First-principles data

With DFT-r2SCAN, we obtain for HgAg4Ge2S7 (Cc, #9) a formation energy of -0.30 eV/atom. Calculations on AcMnTeO6 (P-31m) with BEEF-vdW (remark: not the ground state) yield a formation energy of -1.93 eV/atom.